Calculated properties

According to r2SCAN, Au2CaMgSn (space group #22) has a DOS within ~0.4 eV of EF of 0.482 states/eV per atom and a highest Gamma-point phonon wavenumber of the calculated cell of 255.7 cm^-1. At the PBEsol level, Cd2MgNd (space group #225) shows a DOS within ~0.4 eV of EF of 1.796 states/eV per atom, a spin polarization near the Fermi level of 76.14 %, a maximum site-projected spin moment of 3.339 μ_B and a ΔE_mix vs. Fm-3m Mg3Nd and Fm-3m Cd3Nd of -84.93 meV/atom. At the HSE03 level, CuLaSi3 (space group #42) shows a DOS within ~0.4 eV of EF of 0.328 states/eV per atom. According to SOGGA11, InGeBi (space group Cm) has a DOS within ~0.4 eV of EF of 0.528 states/eV per atom. According to r2SCAN, HfN3Nb2 (space group #187) has a DOS within ~0.4 eV of EF of 0.278 states/eV per atom. According to BEEF-vdW, Bi5SbAs3Se3 (space group Cm) has a DOS within ~0.4 eV of EF of 0.465 states/eV per atom. At the AM05 level, Mg3Pd6Ag2Au (space group C2/m) shows a DOS within ~0.4 eV of EF of 0.405 states/eV per atom. At the r2SCAN+SOC level, ordered SrMo2Si1.5Ge0.5C (space group #107) shows a DOS within ~0.4 eV of EF of 0.428 states/eV per atom and a ΔE_mix vs. P4/mmm SrMo2Si2C and P4/mmm SrMo2Ge2C of -1.112 meV/atom.